Simulation summary

Ti4AuAg (P4/mmm, No. 123) was studied in MACE-MPA-0 (machine-learned potential), where its elastic tensor component C44 equals 76.77 GPa, its Poisson's ratio (Voigt–Reuss–Hill average) equals 0.339, its longitudinal wave speed c_L in a polycrystal equals 4.861 km s⁻¹, its S-wave velocity of the polycrystalline material equals 2.397 km s⁻¹ and its θ_D from the mean sound velocity equals 310.6 K.
Sr2SiO4 (I4/mmm, No. 139) was studied in rigid-ion Morse (force field), where its elastic tensor component C44 equals 51.53 GPa, its Poisson's ratio (Voigt–Reuss–Hill average) equals 0.320, its longitudinal wave speed c_L in a polycrystal equals 6.345 km s⁻¹, its S-wave velocity of the polycrystalline material equals 3.267 km s⁻¹ and its θ_D from the mean sound velocity equals 469.5 K.
Mg2HfZrPt4 (P4/mmm, No. 123) was studied in PET-MAD-S 1.6 (machine-learned potential), where its elastic tensor component C44 equals 36.41 GPa, its Poisson's ratio (Voigt–Reuss–Hill average) equals 0.438, its longitudinal wave speed c_L in a polycrystal equals 3.558 km s⁻¹, its S-wave velocity of the polycrystalline material equals 1.182 km s⁻¹ and its θ_D from the mean sound velocity equals 155.1 K.
Within EAM (force field), Fe2Co2PtNi (P4/mmm, No. 123) is found to have an elastic tensor component C44 of 120.2 GPa and a Poisson's ratio (Voigt–Reuss–Hill average) of 0.347.
Within PET-OMAD-S+D3(BJ) (machine-learned potential), Al4Se3SCl4 (P3m1) is found to have an elastic tensor component C44 of 5.92 GPa, a highest Γ-point phonon frequency of the simulation cell of 562.7 cm⁻¹, a formation energy referenced to the P3m1 phases of AlSCl and AlSeCl of 1.719 meV/atom and a Poisson's ratio (Voigt–Reuss–Hill average) of 0.275.
BaAgSb (P-6m2, No. 187) was studied in PET-OMAD-S (machine-learned potential), where its elastic tensor component C44 equals 17.32 GPa, its Poisson's ratio (Voigt–Reuss–Hill average) equals 0.262, its longitudinal wave speed c_L in a polycrystal equals 3.325 km s⁻¹, its S-wave velocity of the polycrystalline material equals 1.889 km s⁻¹ and its θ_D from the mean sound velocity equals 199.4 K.
MgGeN2 (P3m1, No. 156) was studied in PET-MAD-S 1.6 (machine-learned potential), where its elastic tensor component C44 equals 65.74 GPa, its Poisson's ratio (Voigt–Reuss–Hill average) equals 0.246, its longitudinal wave speed c_L in a polycrystal equals 7.556 km s⁻¹, its S-wave velocity of the polycrystalline material equals 4.383 km s⁻¹ and its θ_D from the mean sound velocity equals 633.4 K.
Within MACE-MPA-0 (machine-learned potential), ZrInSeS (R3m, No. 160) is found to have an elastic tensor component C44 of 3.73 GPa, a Poisson's ratio (Voigt–Reuss–Hill average) of 0.301, a longitudinal wave speed c_L in a polycrystal of 2.788 km s⁻¹, a S-wave velocity of the polycrystalline material of 1.487 km s⁻¹ and a θ_D from the mean sound velocity of 170.4 K.
CdSn2As2 (R-3m, No. 166) was studied in SevenNet-0 (machine-learned potential), where its elastic tensor component C44 equals 14.18 GPa, its Poisson's ratio (Voigt–Reuss–Hill average) equals 0.353, its longitudinal wave speed c_L in a polycrystal equals 3.037 km s⁻¹, its S-wave velocity of the polycrystalline material equals 1.448 km s⁻¹ and its θ_D from the mean sound velocity equals 164.3 K.
ZrVBr6 (P-31m, No. 162) was studied in HSE06+D3(BJ), where its elastic tensor component C44 equals 4.57 GPa, its highest Γ-point phonon frequency of the simulation cell equals 290.3 cm⁻¹, its maximum site-projected spin moment equals 2.569 μ_B and its Poisson's ratio (Voigt–Reuss–Hill average) equals 0.258.
Within MACE-MPA-0 (machine-learned potential), K2AuCuTe2 (P-6m2, No. 187) is found to have an elastic tensor component C44 of 7.78 GPa, a Poisson's ratio (Voigt–Reuss–Hill average) of 0.262, a longitudinal wave speed c_L in a polycrystal of 2.906 km s⁻¹, a S-wave velocity of the polycrystalline material of 1.651 km s⁻¹ and a θ_D from the mean sound velocity of 172.9 K.
HfMo5 (P4/mmm, No. 123) was studied in PET-OMat-S (machine-learned potential), where its elastic tensor component C44 equals 76.59 GPa, its Poisson's ratio (Voigt–Reuss–Hill average) equals 0.319, its longitudinal wave speed c_L in a polycrystal equals 5.499 km s⁻¹, its S-wave velocity of the polycrystalline material equals 2.833 km s⁻¹ and its θ_D from the mean sound velocity equals 370.7 K.